Task: estimate the PBEsol on rescaled r2SCAN geometries result for oxygen trapped by the tantalum vacancy in trigonal Ta₂C (P3̄m1, No. 164) (remark: not checked against measurements).
Answer: log10 of the vacancy concentration per host atom required to trap 50% of the O at 100 °C -21.8, log10 of the vacancy concentration per host atom required to trap 50% of the O at 400 °C -12.5 and log10 of the vacancy concentration per host atom required to trap 50% of the O at 800 °C -8.2

Task: estimate the r2SCAN+rVV10 on rescaled r2SCAN geometries result for O trapped at a vacancy of N in Ta4N5 (I4/m) (the lowest of the inequivalent N sites) (remark: not checked against measurements).
Answer: log10 of the vacancy concentration per host atom required to trap 50% of the O at 100 °C -66.2, log10 of the vacancy concentration per host atom required to trap 50% of the O at 400 °C -36.8 and log10 of the vacancy concentration per host atom required to trap 50% of the O at 800 °C -23.2

Task: estimate the r2SCAN+rVV10 on rescaled r2SCAN geometries result for oxygen trapped by the zirconium vacancy in hexagonal ZrB₂ (P6/mmm, No. 191) (remark: not checked against measurements).
Answer: log10 of the vacancy concentration per host atom required to trap 50% of the O at 100 °C -24.7, log10 of the vacancy concentration per host atom required to trap 50% of the O at 400 °C -14.1 and log10 of the vacancy concentration per host atom required to trap 50% of the O at 800 °C -9.2